Formula & Symmetry & System & Theory & Net magnetic moment [μB per atom] \\
\hline
(100)-oriented ZnNi$_{2}$Mn surface & I4/mmm, No. 139 & 3.7 Å slab & GGA-PBEsol & 1.17 \\
Rb2NiBr5 & I4mm & - & GGA-PBEsol & 0.12 \\